{"compound": "Ta(CH3)3Cl2 on Al-precovered (17.2 nm⁻²), Al-terminated Al3Ta(110)", "system": "cell cross-section 1.4 nm^2", "method": "rev-vdW-DF2", "d_Ta–C of the adsorbed species [Å]": 2.15, "longest intra-adsorbate Ta-Cl bond length [Å]": 2.34}